First-principles data

With r2SCAN molecular dynamics, we obtain for a recoiling W atom in WSe2 (2H polytype, bonded to 6 Se, 150-atom cell at 0 K, at r2SCAN+rVV10's lattice, kicked about 3° off [-1010], 38° from pointing at a bonded neighbour, on a line that passes 1.6 Å from the W atom 2.9 Å ahead, one trajectory after a recoil of 42.8 eV) an instantaneous KE of the primary recoil (t = 9.85 fs) of 37.44 eV, an instantaneous KE of the primary recoil (t = 13.49 fs) of 33.01 eV, an instantaneous KE of the primary recoil (t = 19.48 fs) of 24.42 eV, an instantaneous KE of the primary recoil (t = 29.39 fs) of 12.81 eV, an instantaneous KE of the primary recoil (t = 41.64 fs) of 5.81 eV and an instantaneous KE of the primary recoil (t = 62.99 fs) of 2.29 eV.

Calculations on a knocked-on aluminum atom in AlAs (#216) (4-fold coordinated by As, 144 atoms in the cell, 0 K, knock-on direction ≈3° from [-1-1-1] and 68° from an outward bond vector, As atom 4.2 Å ahead and 2.1 Å off that line, one run with recoil energy 9.09 eV) with r2SCAN molecular dynamics yield an instantaneous KE of the primary recoil (t = 36.08 fs) of 3.69 eV, an instantaneous KE of the primary recoil (t = 54.34 fs) of 1.56 eV, an instantaneous KE of the primary recoil (t = 83.95 fs) of 0.61 eV, an instantaneous KE of the primary recoil (t = 122.91 fs) of 0.57 eV, an instantaneous KE of the primary recoil (t = 181.35 fs) of 0.19 eV and an instantaneous KE of the primary recoil (t = 273.87 fs) of 0.04 eV.

Calculations on a recoiling Si atom in Si2N2O (sinoite structure, axes c < b < a, bonded to 3 N and 1 O, 200-atom cell at 0 K, kicked about 3° off the line of one of its bonds, away from that neighbour, 68° from pointing at a bonded neighbour, 81° from the c axis, on a line that passes 1.6 Å from the N atom 0.7 Å ahead, one trajectory after a recoil of 42.8 eV) with r2SCAN molecular dynamics yield an instantaneous KE of the primary recoil (t = 36.58 fs) of 7.10 eV, an instantaneous KE of the primary recoil (t = 55.71 fs) of 0.49 eV, an instantaneous KE of the primary recoil (t = 83.59 fs) of 0.52 eV, an instantaneous KE of the primary recoil (t = 123.72 fs) of 0.36 eV, an instantaneous KE of the primary recoil (t = 184.6 fs) of 0.21 eV and an instantaneous KE of the primary recoil (t = 275.27 fs) of 0.04 eV.

With r2SCAN molecular dynamics, we obtain for a knocked-on molybdenum atom in MoS<sub>2</sub> (2H, 6-fold S-coordinated, 150 atoms at 0 K, r2SCAN+rVV10 cell, knock-on direction ~3° off [10-10], 65° off a bond direction, 1.4 Å miss distance to the Mo atom 2.8 Å downstream, E<sub>PKA</sub> = 51.4 eV, one trajectory) an instantaneous KE of the primary recoil (t = 6.73 fs) of 46.69 eV, an instantaneous KE of the primary recoil (t = 9.07 fs) of 44.13 eV, an instantaneous KE of the primary recoil (t = 13.93 fs) of 39.89 eV, an instantaneous KE of the primary recoil (t = 20.56 fs) of 28.70 eV, an instantaneous KE of the primary recoil (t = 30.67 fs) of 15.35 eV and an instantaneous KE of the primary recoil (t = 46.7 fs) of 7.27 eV.